First-principles data

We ran r²SCAN with spin–orbit coupling on hole-type charge carriers in Ba2LuNbO6 (space group Fm-3m) and found that its thermoelectric power (TEP) at 600 K with doping of 1e+18 per cubic centimetre is 804 μV K⁻¹, its thermoelectric power (TEP) at 600 K with doping of 1e+19 per cubic centimetre is 605 μV K⁻¹, its thermoelectric power (TEP) at 600 K with doping of 1e+20 per cubic centimetre is 408 μV K⁻¹ and its thermoelectric power (TEP) at 600 K with doping of 1e+21 per cubic centimetre is 217 μV K⁻¹.